Simulation summary

Crystal  Symmetry  Method  Formation enthalpy [eV per atom]
Li4SrBi2  R-3m  r2SCAN  -0.8
Co(C$_2$H$_8$N$_2$)(C$_2$O$_4$)  P$\bar{1}$, triclinic  r2SCAN+rVV10  -0.6
Sc$_4$NiPt$_3$  Pmmm, orthorhombic  r2SCAN  -1.1
GeAtBr  P3m1  r2SCAN+rVV10  -0.4
BaAu$_2$GeSe$_2$S$_2$  C2, monoclinic  r2SCAN+rVV10  -0.8
Ba2In2Bi2As  C2/m  r2SCAN+rVV10  -0.7
Ba$_3$NpHf$_2$O$_9$  P$\bar{3}$m1, trigonal  r2SCAN  -3.6
YPa2S3  I4/mmm  r2SCAN  -1.9
CaLaCoFeO$_6$  Pc, monoclinic  r2SCAN+U  -2.4
KGeTe3  P-1  r2SCAN+rVV10  -0.5
Y$_2$MnScS$_6$  P2$_1$/c, monoclinic  r2SCAN  -2.0
Y$_7$Mg  Fm$\bar{3}$m, cubic  r2SCAN  0.1